DFT results

| compound | space group | system | functional | remark | result |
|---|---|---|---|---|---|
| electron-impact ion-pair formation from gas-phase BCl2(AsH3) giving BCl(AsH3)⁺ and Cl⁻ | - | - | PBE0-D3(BJ)//ωB97X-D3(BJ) | not checked against measurements | 0 K thermochemical threshold energy 7.70 eV |
| Mo on the Si site at the (114)[1-10] symmetric tilt grain boundary in C11b MoSi2 | - | one antisite atom per 0.81 nm², at an Si site 1.6 Å from the boundary plane | r²SCAN | not checked against measurements | energy change on moving the solute from a substitutional site in bulk MoSi2 to the segregation site -1.61 eV |
| polar orthorhombic (Pca21) Hf0.5Zr0.5O2 with Ca on 3.12% of the cation sites and compensating vacancies on 1.56% of the O sites | - | (001) film at +3% biaxial strain, one quasi-random Zr16Hf15CaO63 cell, uniform polarization reversal with the polar and spacer layers swapping roles | r²SCAN+rVV10 | not checked against measurements; the path passes a structure below both polar states | ΔE_sw (switching barrier) 5.5 meV per formula unit |
| 2H-tungsten disulfide | - | silicon at the sulfur position | r²SCAN+rVV10 with HSE06 band edges | - | (-/2-) charge transition level above the VBM 1.24 eV; (-/2-) charge transition level below the CBM 0.34 eV |
| In4PdSr | Cmcm | r²SCAN meta-GGA geometry, axes labelled b, c, a from longest to shortest | r²SCAN+SOC + Boltzmann transport with a constant relaxation time | the same calculation in r2SCAN missed its lab check on Hall coefficients for a constant mean free path; a component's sign depends on the scattering that is assumed | initial slope dρ_H/dB of the ordinary Hall resistivity for B ∥ a at 295 K (negative if electron-like) -0.453 ×10⁻¹⁰ m³/C; ordinary low-field Hall coefficient R_H for B ∥ b at 295 K (negative for electrons) 0.095 ×10⁻¹⁰ m³/C; low-field ordinary Hall coeff. (295 K, B ∥ c, n-type negative) 1.76 ×10⁻¹⁰ m³/C; ordinary Hall coefficient R_0 in the weak-field limit at 295 K, averaged over directions (negative for electron-like carriers) 0.469 ×10⁻¹⁰ m³/C |
| the reaction CH2CHCHCH2* → CH2CHCHCH* + H* on Al-terminated θ-CuAl2(001) | - | - | RPBE//rev-vdW-DF2 | - | activation barrier relative to the adsorbed reactant 1.80 eV; apparent activation energy relative to the gas-phase reactant 0.91 eV |
| amorphous phase of In-Ga-Zn-O with 1:2:1 cation stoichiometry | - | O atom (bonded to 1 In and 2 Ga; 3.03 Å from the defect) at an O vacancy (charge 0; the missing O was bonded to 1 In, 2 Ga and 1 Zn; nearest metals Ga at 1.6 Å, In at 1.6 Å, Zn at 1.9 Å, Ga at 3.2 Å and Ga at 3.2 Å) | r²SCAN | not checked against measurements; a learned potential made the glass; includes a lasting rearrangement of the glass; with the core hole its sign may differ | O 1s binding energy shift in the initial-state approximation, relative to the O mean in the pristine film -0.27 eV; ΔE_B(O 1s, initial state) with respect to the same site in the defect-free cell -0.13 eV |
| 2H-aluminum nitride | - | antisite aluminum on the nitrogen sublattice, most stable configuration of each charge state | r²SCAN | not checked against measurements | lowest of the three principal elastic dipole components, charge -1, Fermi level pinned to the VBM (positive = lattice dilation) 23.8 eV; middle of the three eigenvalues of the elastic dipole P, charge state q = -1, Fermi level pinned at the VBM, P > 0 for expansion 29.0 eV; largest principal value of the elastic dipole tensor in charge state -1 with the Fermi level at the VBM (positive for lattice expansion) 35.5 eV |
| underdense amorphous InGaZnO4 of density 4.75 g/cm³ | - | O atom (bonded to 2 In, 1 Ga and 1 Zn; 3.98 Å from the defect) at interstitial H (charge +1; as a hydroxyl; nearest metals Zn at 2.5 Å, In at 2.6 Å, Ga at 2.6 Å, Zn at 2.6 Å and Zn at 2.8 Å) | r²SCAN | not checked against measurements; a learned potential made the glass; includes a lasting rearrangement of the glass; without the cell's charged background, about 0.2 eV higher per unit of positive charge; with the core hole its sign may differ | O 1s binding energy shift in the initial-state approximation, relative to the O mean in the pristine film 0.14 eV; ΔE_B(O 1s, initial state) with respect to the same site in the defect-free cell -0.14 eV |
| CH3 adsorbed on Al-terminated γ-TiAl(110) | - | - | RPBE//rev-vdW-DF2 | the same calculation in rev-vdW-DF2 missed its lab check | ΔE_ads (negative for stable adsorption) -1.57 eV; energy of formation from CH4(g) and H2(g) 0.80 eV |
| alpha-alumina | - | pair made of carbon at the aluminum position and the oxygen self-interstitial, defect charge of +1 | r²SCAN | - | Al Bader charge (one atom, 2.7 Å from the defect center) 2.51 e; Al Bader charge (one atom, 2.9 Å from the defect center) 2.50 e; q_Bader(Al) averaged over 2 atoms 3.0 Å from the defect center 2.51 e; Al Bader charge (one atom, 3.3 Å from the defect center) 2.51 e; O Bader charge (one atom, 3.3 Å from the defect center) -1.66 e; O Bader charge (one atom, 3.4 Å from the defect center) -1.67 e |
| oxygen vacancy (V_O) close to the interface between amorphous SiO2 and amorphous InGaZnO4 | - | 0.1 Å into the amorphous SiO2 from interface 2, total charge +1, reaction: H in the O vacancy → the vacancy + H on a nearby anion | r²SCAN + harmonic transition-state theory | one path at one site in one model; only H's modes are counted; no tunnelling; not checked against measurements | ratio of forward rate constants for H and D, k_f(H)/k_f(D), at 125 °C 2.2; ratio of forward rate constants for H and D, k_f(H)/k_f(D), at 400 °C 1.7; KIE (k_H/k_D) of the reverse reaction at 125 °C 4.6; KIE (k_H/k_D) of the reverse reaction at 400 °C 2.6 |
| gaseous Zn(NHtBu)2 | - | name: bis(tert-butylamido)zinc | ωB97M-V without VV10//ωB97X-D3(BJ) | not checked against measurements | static isotropic electronic polarizability α_iso 21.4 Å³ |
| amorphous In-Ga-Zn oxide (In:Ga:Zn = 2:2:1) | - | O atom (bonded to 2 In and 2 Ga; 2.82 Å from the defect) at interstitial H (charge -1; as a hydroxyl; nearest metals Ga at 2.3 Å, In at 2.5 Å, In at 2.7 Å, In at 2.9 Å and Zn at 3.2 Å) | r²SCAN | not checked against measurements; a learned potential made the glass; metals trap two of the electrons, and in HSE06 such forms are almost never as stable as charge +1; without the cell's charged background, about 0.2 eV higher per unit of positive charge; with the core hole its sign may differ | O 1s binding energy shift in the initial-state approximation, relative to the O mean in the pristine film 0.19 eV; ΔE_B(O 1s, initial state) with respect to the same site in the defect-free cell 0.06 eV |
| amorphous phase of In-Ga-Zn-O with 1:3:6 cation stoichiometry | - | O atom (bonded to 1 In and 3 Zn; 3.92 Å from the defect) at interstitial H (charge +1; as a hydroxyl; nearest metals Ga at 2.4 Å, Zn at 2.4 Å, Zn at 2.6 Å, Ga at 3.2 Å and Zn at 3.4 Å) | HSE06 on r²SCAN geometries | such values missed their lab check; a learned potential made the glass | ¹⁷O quadrupole coupling C_Q (eQV_zz/h) 3.52 MHz |
| the gas-phase reaction In(mmp) → In + mmp | - | mmp: 1-methoxy-2-methyl-2-propoxo | a collision-limit estimate on ωB97M-V//PBE0-D3(BJ) | not checked against measurements; spin-orbit coupling is treated only roughly | upper-bound log10 k(p→∞) at 200 °C, with k in s⁻¹ -23.6; upper-bound log10 k(p→∞) at 300 °C, with k in s⁻¹ -16.5; upper-bound log10 k(p→∞) at 400 °C, with k in s⁻¹ -11.6 |
| the gas-phase dissociation HfCl3(OAc) → HfCl3 + OAc | - | - | r²SCAN-D4//ωB97X-D3(BJ) | not checked against measurements | bond dissociation energy at 0 K 5.35 eV |
| the gas-phase dissociative ionization e⁻ + MnCl(CO)5 → MnCl(CO)4⁺ + CO + 2 e⁻ | - | - | B2GP-PLYP-D3(BJ)//ωB97X-D3(BJ) | not checked against measurements | 0 K thermochemical threshold energy 9.78 eV |
| pristine (100) facet of TaC | - | recoil ejection of C from the surface, outermost surface C, 5-fold coordinated to Ta, one run after a 9.255 eV kick straight out along the normal, lateral cell area 0.79 nm², 0 K | r²SCAN molecular dynamics | - | sphere-integrated magnetic moment on the C after 4.48 fs 0.00 μ_B; sphere-integrated magnetic moment on the C after 9.33 fs 0.00 μ_B; sphere-integrated magnetic moment on the C after 13.99 fs 0.00 μ_B; sphere-integrated magnetic moment on the C after 20.88 fs 0.80 μ_B; sphere-integrated magnetic moment on the C after 29.58 fs 1.00 μ_B; sphere-integrated magnetic moment on the C after 38.38 fs 1.05 μ_B |
| isolated system of one neutral phosphorus atom and one neutral hafnium atom | - | lowest-energy state found, with respect to the isolated atoms | scalar-relativistic ωB97M-V | not checked against measurements | V(r = 0.25 Å) 10078.4 eV; V(r = 0.3 Å) 6393.9 eV; V(r = 0.35 Å) 4270.9 eV; V(r = 0.4 Å) 2966.9 eV; V(r = 0.45 Å) 2110.0 eV; V(r = 0.5 Å) 1520.3 eV |
| dried a-SiO2 with strained, exposed Si sites and 1.4 free OH/nm² | - | reaction Ru(tmm)(CO)3 → Ru(tmm)(CO)2* + CO (Ru(tmm)(CO)3 = tricarbonyl(trimethylenemethane)ruthenium) at a full inhibitor layer of aniline (bound by aniline → C6H6N* + H*; 1.4 per nm²), less one molecule per cell,, supercell area 1.45 nm², p_gas = 10 Pa | transition-state theory on rev-vdW-DF2//r²SCAN+rVV10 | not checked against measurements; an unconfirmed saddle; one patch of a glass that a learned potential made; the slab has a lower form; with estimated vibrations | log10(r_net / s⁻¹) per site at 150 °C, competing reactions neglected -15.8; log10(r_net / s⁻¹) per site at 250 °C, competing reactions neglected -13.0; log10(r_net / s⁻¹) per site at 350 °C, competing reactions neglected -11.1 |
| H adatom on Rh(111) precovered with 7.9 H atoms per nm² | - | A = 1.01 nm² | rev-vdW-DF2 | - | net charge of the adsorbed species by Bader analysis -0.13 e; work function shift upon adsorption 0.02 eV; highest-frequency harmonic mode of the adsorbate 1132 cm^-1 |
| aqueous cleavage of the B-N bond of B(NH2)(OH)-NHB(NH2)2 (a cluster model of boron nitride) by OH⁻ | - | explicit solvation by 3 further H2O, 1 mol dm⁻³ etchant, by an associative mechanism | DLPNO-CCSD(T)/CBS//B3LYP-D4 plus ωB97M-V/SMD solvation | this method missed its lab check; the change with temperature is unreliable | log10 of the pseudo-first-order Eyring rate constant per bond in s⁻¹ at 80 °C and 1 mol/L etchant -1.8 |
| oxygen vacancy (V_O) close to the interface between amorphous HfO2 and amorphous InGaZnO4 | - | z = 6.3 Å into amorphous InGaZnO4, with z = 0 at interface 1 | TASK | one site in one model; shallow levels aren't counted; a nearby site is lower; a lower state of another sort isn't counted; includes a wider rearrangement of the stack; a lower structure may be missing | stable charge state q at E_F = E_V (amorphous InGaZnO4) 2 e; stable charge q with the Fermi energy at the amorphous InGaZnO4 conduction-band edge 0.00 e |
| V_O defect in amorphous In-Ga-Zn oxide, In/Ga/Zn = 2/3/1 | - | 174-atom model no. 1 | HISS | a learned potential made the glass; not checked against measurements | energy of the conduction band minimum relative to the (+2/0) transition level, between each charge state's most favourable site 0.19 eV |
| gas-phase dissociation GeCl4(NMe3) → GeCl4 + NMe3 | - | - | r²SCAN-D4//ωB97X-D3(BJ) | not checked against measurements | bond dissociation energy at 0 K 0.24 eV |
| (11-20) surface of α-AlF3 | - | reaction Al* + 3 F* + 3 HCl(g) → Al vacancy + AlCl3(g) + 3 HF(g) at a top Al atom (originally bonded to 5 F), cell area 1.39 nm² | ωB97M-V//r²SCAN+rVV10 | r2SCAN+rVV10 missed its lab check on which materials etch | energy of the overall reaction per atom removed 4.71 eV |
| isolated Ge adatom on the bare TiN(100) surface | - | - | rev-vdW-DF2 | the same calculation in r2SCAN+rVV10 missed its lab check on barriers | E_a for hopping along the fast-diffusion direction 0.721 eV |
| β-Si3N4(0001) bearing 6.0 NH2 and 6.0 NH per nm², following the adsorption of 1.3 HF per nm² | - | reaction HF(g) → HF(surface, split or whole), cell area 1.50 nm² | r²SCAN+rVV10 | not checked against measurements | average reaction energy from zero to this coverage -1.13 eV; average reaction energy from 0.7 per nm² to this coverage -1.28 eV |
| the gas-phase dissociative electron attachment e⁻ + BCl2(OH) → BCl(OH) + Cl⁻ | - | - | PBE0-D3(BJ)//ωB97X-D3(BJ) | not checked against measurements | 0 K thermochemical threshold energy 1.55 eV |
| SiC | P63mc | 4H polytype, in uniaxial strain normal to (10-10), lateral lattice held | r²SCAN | - | in-plane normal stress along [-12-10] at maximum stress (tension positive) 6.23 GPa; in-plane normal stress perpendicular to [-12-10] at maximum stress (tension positive) 4.82 GPa; shortest Si–C bond length at peak stress among bonds present in the unstrained crystal 1.89 angstrom; maximum Si–C bond length at peak stress (bonds as defined in the unstrained crystal) 2.21 angstrom |
| AlH2(iPr-amd) adsorbed on Co(0001) | - | iPr-amd: N,N'-diisopropylacetamidinate | detailed balance with unit sticking on r²SCAN+rVV10//rev-vdW-DF2 | the same calculation in rev-vdW-DF2 missed its lab check on binding energies | log10 k_des(200 °C) in s⁻¹ -5.1; log10 k_des(300 °C) in s⁻¹ -0.7; log10 k_des(400 °C) in s⁻¹ 2.3 |